{"compound": "HCl adsorbed on the bare (110) facet of Mo", "system": "intact molecule, surface coverage 0.89 nm^-2", "method": "r2SCAN+rVV10", "remark": "at best metastable, as a reacted form is lower in r2SCAN+rVV10", "deformation energy of the substrate [eV]": 0.05, "molecular deformation energy on adsorption [eV]": 0.00, "ΔE_int of the deformed adsorbate and slab [eV]": -0.48, "non-local dispersion part of the adsorption energy [eV]": -0.17, "change in zero-point energy upon adsorption [eV]": 0.03, "highest normal-mode wavenumber of the adsorbate in the harmonic approximation [cm^-1]": 2758}
{"compound": "ZnMe2 adsorbed on hydroxylated bixbyite In2O3(111), with 3.4 bridging OH per nm²", "system": "intact molecule, surface coverage 0.56 nm^-2", "method": "r2SCAN+rVV10", "remark": "at best metastable, as a reacted form is lower in r2SCAN+rVV10", "deformation energy of the substrate [eV]": 0.09, "molecular deformation energy on adsorption [eV]": 0.32, "ΔE_int of the deformed adsorbate and slab [eV]": -1.47, "non-local dispersion part of the adsorption energy [eV]": -0.36}
{"compound": "Si2H6 adsorbed on bare α-Al2O3(0001)", "system": "coverage 0.73 per nm², intact", "method": "r2SCAN+rVV10", "remark": "at best metastable, as a reacted form is lower in r2SCAN+rVV10", "deformation energy of the substrate [eV]": 0.13, "molecular deformation energy on adsorption [eV]": 0.14, "ΔE_int of the deformed adsorbate and slab [eV]": -1.08, "non-local dispersion part of the adsorption energy [eV]": -0.29}
{"compound": "EtSH adsorbed on fluorinated wurtzite ZnO(10-10), with 11.9 F per nm²", "system": "intact molecule, surface coverage 0.75 nm^-2", "method": "r2SCAN+rVV10", "remark": "the surface is metastable, as it has a lower form; a bond of the surface opens", "deformation energy of the substrate [eV]": 0.88, "molecular deformation energy on adsorption [eV]": 0.02, "ΔE_int of the deformed adsorbate and slab [eV]": -2.06, "non-local dispersion part of the adsorption energy [eV]": -0.22}
{"compound": "phenol adsorbed on hydroxylated anatase TiO2(001), with 4.7 terminal OH per nm²", "system": "coverage 0.78 per nm², intact", "method": "r2SCAN+rVV10", "remark": "the real surface's reconstruction is left out", "deformation energy of the substrate [eV]": 0.12, "molecular deformation energy on adsorption [eV]": 0.05, "ΔE_int of the deformed adsorbate and slab [eV]": -1.13, "non-local dispersion part of the adsorption energy [eV]": -0.35}
{"compound": "2,2,6,6-tetramethyl-3,5-heptanedione (enol) adsorbed on Si(100)-(2×1), with one H on each dimer atom", "system": "intact molecule, surface coverage 0.42 nm^-2", "method": "r2SCAN+rVV10", "remark": "at best metastable, as a reacted form is lower in r2SCAN+rVV10", "deformation energy of the substrate [eV]": 0.01, "molecular deformation energy on adsorption [eV]": 0.01, "ΔE_int of the deformed adsorbate and slab [eV]": -0.51, "non-local dispersion part of the adsorption energy [eV]": -0.41}
{"compound": "Hf(NMe2)4 adsorbed on bare NiAl(110)", "system": "intact molecule, surface coverage 1.08 nm^-2", "method": "r2SCAN+rVV10", "deformation energy of the substrate [eV]": 0.51, "molecular deformation energy on adsorption [eV]": 3.09, "ΔE_int of the deformed adsorbate and slab [eV]": -6.00, "non-local dispersion part of the adsorption energy [eV]": -1.09}
{"compound": "tBuNHNH2 adsorbed on bare Cu(111)", "system": "coverage 1.14 per nm², intact", "method": "r2SCAN+rVV10", "deformation energy of the substrate [eV]": 0.12, "molecular deformation energy on adsorption [eV]": 0.13, "ΔE_int of the deformed adsorbate and slab [eV]": -1.63, "non-local dispersion part of the adsorption energy [eV]": -0.51}